- CoTeMoO₆ [P2₁2₁2]: HSE06 hybrid DFT (remark: not the ground state) net magnetization 0.33 μB/atom
- Ti3Au2In [P4/mmm], at 8 GPa: r2SCAN meta-GGA (remark: doubtful) net magnetization 0.44 μB/atom
- VMo2S4 [C2/m]: DFT (PBEsol) net magnetization 0.23 μB/atom
- Cu₃Ni₂ [Immm], +2% biaxial strain in the (100) plane: SCAN+rVV10 net magnetization 0.17 μB/atom